rhombohedral LaAlO₃, Pb replacing Al (Pb_{Al}), with 25% lead by r2SCAN -> total spin moment ms of the cell 1 Bohr magnetons, maximum site-projected spin moment 0.218 Bohr magnetons
InGaZnO₄ [R3m], Rh replacing Ga (Rh_{Ga}), 1 of 4 replaced by r2SCAN -> total spin moment ms of the cell 2 Bohr magnetons, maximum site-projected spin moment 1.261 Bohr magnetons
MoO3-II [P21/m], Pt substituting for Mo, 25% Pt by LDA (remark: doubtful: the moment doesn't fit the electron count, so bands are partly filled on this k-mesh) -> total spin moment ms of the cell 1.843 Bohr magnetons, maximum site-projected spin moment 1.042 Bohr magnetons
Li₂MgGeS₄ [I-4], Sb replacing Ge (Sb_{Ge}), 1 of 5 replaced by r2SCAN -> total spin moment ms of the cell 1 Bohr magnetons, maximum site-projected spin moment 0.153 Bohr magnetons
HfVF6 [Fm-3m], Nb substituting for V, 1 in 4 by PBEsol (remark: doubtful: a missing or small moment may come from starting with too little spin, or none) -> total spin moment ms of the cell 6 Bohr magnetons
YMn₃Al₄O₁₂ [Im-3], Ni replacing Mn (Ni_{Mn}), 1 of 6 replaced by PBEsol+U (remark: not the ground state) -> total spin moment ms of the cell 21 Bohr magnetons, maximum site-projected spin moment 3.933 Bohr magnetons
rhombohedral Ba₂BiTaO₆, Cr replacing Bi (Cr_{Bi}), 1 of 4 replaced by PBEsol -> total spin moment ms of the cell 3 Bohr magnetons, maximum site-projected spin moment 2.574 Bohr magnetons
chalcopyrite ZnSnP2 [I-42d], Hf substituting for Zn, 1 in 8 by r2SCAN (remark: doubtful: the moment doesn't fit the electron count, so bands are partly filled on this k-mesh) -> total spin moment ms of the cell 0.593 Bohr magnetons, maximum site-projected spin moment 0.154 Bohr magnetons
SrCrF₄ [I4/mcm], Cl replacing F (Cl_{F}), 1 of 16 replaced by PBEsol -> total spin moment ms of the cell 16 Bohr magnetons, maximum site-projected spin moment 3.180 Bohr magnetons
Sr₂LaSbO₆ [P2₁/c], neutral Sb vacancy (V_{Sb}), supercell of 40 atoms by optB88-vdW (remark: doubtful: the moment doesn't fit the electron count, so bands are partly filled on this k-mesh) -> total spin moment ms of the cell 3.608 Bohr magnetons, maximum site-projected spin moment 0.641 Bohr magnetons
MnTe2S6 [C2/m], neutral Mn-on-Te antisite, 27-atom cell by LDA -> total spin moment ms of the cell 12 Bohr magnetons, maximum site-projected spin moment 3.265 Bohr magnetons
BaSrTe₂ [R3m], Sb replacing Te (Sb_{Te}) (site 2 of 2), 1 of 14 replaced by PBEsol -> total spin moment ms of the cell 0.999 Bohr magnetons
PdSi₇O₁₆ [P1], pair arrangement: intermediate by r2SCAN+D3(BJ)-ATM -> total spin moment ms of the cell 2 Bohr magnetons, maximum site-projected spin moment 0.749 Bohr magnetons
Rb₂FeSe₂O₆ [R-3m], In replacing Fe (In_{Fe}), 1 of 4 replaced by BEEF-vdW -> total spin moment ms of the cell 11 Bohr magnetons, maximum site-projected spin moment 3.394 Bohr magnetons
scheelite-type SrMoO4 [I41/a], Ce substituting for Sr, 1 in 4 by optB86b-vdW+U+SOC -> total spin moment ms of the cell 1.944 Bohr magnetons, maximum site-projected spin moment 0.952 Bohr magnetons, maximum absolute m_orb over all atomic sites 0.580 Bohr magnetons
Mg₂Rh₅NiB₂ [P4/mbm], neutral Mg vacancy (V_{Mg}), supercell of 40 atoms by PBEsol (remark: doubtful) -> total spin moment ms of the cell 4.357 Bohr magnetons, maximum site-projected spin moment 0.690 Bohr magnetons